Computed values

* antiparallel bilayer of MgBr2 on GaSe midway between AbbA BaC and AbbA CbA stacking, atomic planes listed from the bottom, A/B/C for anions, layers strained to share one in-plane unit cell: rev-vdW-DF2 (remark: not checked against measurements; sensitive to the choice of valence shells) relative energy ΔE referenced to AbbA BaC stacking 10.72 meV per unit cell, interlayer distance between facing atomic planes 3.373 Å